Calculated properties

formula; method; Ta–Br distance in the transition state, breaking bond [Å]; rigid-slab imaginary frequency at the first-order saddle point, given as a positive number [cm^-1]; net charge on the adsorbate at the saddle point (Bader partitioning) [e]; change in forward activation energy on including zero-point energy [eV]
the reaction TaBr* → Ta* + Br* on Al-terminated Al3Ta(110); rev-vdW-DF2; 4.62; 12; -1.18; -0.01